Q: What does HSE12s give for a TaW2Mo(110) slab in P4mm, #99 (4.5 Å slab)?
A: The vacuum work function is 4.58 eV.

Q: What does DFT (PBEsol) give for a Hf4ZnGa(101) slab in P4/mcc, #124 (8.1 Å slab)?
A: The vacuum work function is 3.78 eV.